Computed values

Zn3Ta2O8 in C2/c, (110) surface | band alignment in G0W0 (on r2SCAN's bands) | electron affinity by G0W0: 3.04 eV